DFT results

baddeleyite-type HfO$_{2}$, As on the O site ($\mathrm{As_{O}}$), 3-fold O site, q = -1, As relaxed off-site, 1e20 cm⁻³ defects, no phonon-carrier scattering, isotropic average | HSE06 (partly with r2SCAN force constants) + T-matrix and Boltzmann transport (remark: the same calculation in r2SCAN missed its lab check on dopants that give free carriers; the defect's scattering is probably a little low; the host's anharmonic force constants fit less well than usual) | κ$_{L}$ (300 K, defect IFC perturbation only) 9.56 W/m·K
the V adatom on Si-terminated C40 VSi2(10-10), top atoms shifted to the lowest form found in the cut's own cell | RPBE (remark: the same calculation in r2SCAN missed its lab check on pure metals' adatoms; its lowest form is Si vacancy plus Si adatom plus V adatom; a lower path may exist; uses lower magnetic states in which it wasn't relaxed; this form of the face wouldn't be stable in equilibrium; the path runs obliquely to this direction) | migration barrier parallel to [010] 1.52 eV | diffusion activation energy parallel to [010], including the defect formation energy, for the stoichiometric crystal at 300 °C 2.40 eV | height of the saddle point above the unreconstructed defect for motion along [010] 1.40 eV | hopping barrier across [010] 1.52 eV | Q$_{⊥}$ (E$_{f}$ + E$_{m}$) for diffusion perpendicular to [010], stoichiometric crystal at 300 °C 2.40 eV | relative saddle energy (path ⊥ [010], unreconstructed defect taken as zero) 1.40 eV
gallium zinc oxide (amorphous, 2 Ga per 1 Zn), Ga atom (bonded to 4 O; 3.11 Å from the defect) at an O vacancy holding one H (charge +1; as H on metal; the missing O was bonded to 2 Ga and 1 Zn; nearest metals Ga at 1.8 Å, Zn at 2.2 Å, Ga at 2.8 Å, Ga at 3.1 Å and Ga at 3.3 Å) | LAK on r2SCAN geometries (remark: such values missed their lab check; a learned potential made the glass) | quadrupole interaction constant C_Q of the ⁷¹Ga nucleus -7.9 MHz
amorphous SiO$_{2}$ film surface with an areal OH density of 4.1/nm², reaction O-[C3H9Si]* + Ru(EtCp)2 → O-Ru(EtCp)* + [C3H9Si]EtCp (Ru(EtCp)2 = bis(ethylcyclopentadienyl)ruthenium) at a full inhibitor layer of (dimethylamino)trimethylsilane (bound by SiMe3(NMe2) + H* → SiC3H9* + C2H7N; 2.8 per nm²), less one molecule per cell,, 1.45 nm² supercell | HSE06-D3(BJ)//r2SCAN+rVV10 (remark: not checked against measurements; one patch of a glass that a learned potential made; the separated products may be too high; the slab has a lower form) | energy of the separated products relative to the separated reactants 3.88 eV
β-ZrF$_{4}$($\bar{1}$11) surface, reaction Zr* + 4 F* + HNMe2(g) → Zr vacancy + ZrF3(NMe2)(g) + HF(g) at a top Zr atom (originally bonded to 6 F), 1.80 nm² surface cell | r2SCAN+rVV10 (remark: this method missed its lab check on which materials etch) | overall reaction energy per atom removed 3.87 eV
the reaction CH3CHCH3* → CH3CCH3* + H* on Al-terminated Al3Ti(110) | rev-vdW-DF2 (remark: not checked against measurements) | reaction energy with each species adsorbed separately 0.44 eV
4H-SiC (P63mc), Ni on Si's site, 4H polytype, hexagonal (h) Si site, charge -1, 3 unpaired electrons, no free-carrier scattering, averaged over directions | r2SCAN + T-matrix and Boltzmann transport (remark: this method missed its lab check on dopants that give free carriers; the defect's scattering is probably a little low; leaves out scattering by the defect's spin or reorientation) | defect density required to reduce the lattice thermal conductivity by 10% at room temperature 5e+18 per cm³ | defect density required to reduce the lattice thermal conductivity by 50% at room temperature 1.1e+20 per cm³
polar orthorhombic (Pca21) ZrO2 with Se on 1.56% of the anion sites, stress-free, Zr32O63Se cell | HSE (remark: not checked against measurements) | polycrystalline bulk modulus in the Hill approximation 197 GPa | G$_{VRH}$ 103 GPa